Simulation summary

crystal, symmetry, system, method, remark, ionization potential (IP) [eV]
Na2SrCoO4, I-4, "(100) surface, 5.7 Å film", r²SCAN, -, 5.04
cubic CaAuBi, -, "(110)-oriented surface, slab thickness = 4.8 Å", HSE, -, 3.34
SnSi2Ge3, C2/m, "(100)-oriented surface, H-terminated 17.2 Å slab", LDA, -, 4.44
SnAs (tin monoarsenide), R3m, "two-dimensional (2D) nanosheet, number of layers: 1", PBEsol+D3, -, 5.39
ScCuO2, -, "(11-20)-oriented film, approximately 10 Å thick, with Y on the outermost Sc sites", optPBE-vdW, -, 3.59
ordered PbS0.5Te0.5, R3m, "(11-20)-oriented surface, slab thickness = 8.5 Å", LDA, -, 4.91
LuScS2Br2, Pmm2, "two-dimensional (2D) nanosheet, number of layers: 1", optB88-vdW, doubtful, 6.66
ordered AgIn0.5Ga0.5Te2, I-42m, "(100)-oriented surface, slab thickness = 6.3 Å", GGA-PBEsol, -, 4.79
LiScI4, C2/m, "sheet, 1 layer", LDA, -, 6.32
Zn2SiO4 (zinc orthosilicate), I-42m, "(101)-oriented surface, slab thickness = 8.1 Å", BEEF-vdW, -, 7.29
Sr2GeNAs, P21/m, "(010)-oriented surface, slab thickness = 5.9 Å", HSE, -, 3.16
CsGdTe4, P4/nbm, "(100) surface, 6.8 Å film", HSE, -, 5.13
AgAlS2 (silver thioaluminate), Pna21, "(010)-oriented surface, slab thickness = 11.8 Å", r²SCAN, -, 6.34
MgFeF4, C2/c, "(001)-oriented surface, slab thickness = 3.6 Å", r2SCAN+rVV10, -, 5.54
SrCuAs, P-6m2, "(11-20)-oriented surface, slab thickness = 4.2 Å", LDA, -, 3.30
AlBP2, Pmn21, "(100)-oriented surface, slab thickness = 15.5 Å", GGA-PBEsol, -, 5.07
Li2HfCl6 (lithium hexachlorohafnate), -, "substitutional S on the Cl site (SCl) in a sheet, sublattice concentration 1/24", HSE, -, 7.86
RbNiBr3, P63/mmc, "(11-20) surface, 10.9 Å film", HSE, not the ground state, 6.68
HgZn2S2Te, Imm2, "(100)-oriented surface, slab thickness = 6.0 Å", HSE, -, 6.06
BaAgSbSe3, P21/m, "(010)-oriented surface, slab thickness = 4.2 Å", HISS+SOC, -, 5.17
InCl3 (indium trichloride), -, two-dimensional (2D) nanosheet, r²SCAN, -, 8.56
Sn2SSe3, R-3m, "sheet, 2 layers", MS-B86bl, -, 6.12
BaZnTiSe4, -, "(100)-oriented film, ca. 12 Å thick, in the ordered crystal's own setting", GGA-PBEsol, -, 5.81
Mg2Si, Fm-3m, "(311) surface, 22.9 Å film", rSCAN, -, 3.90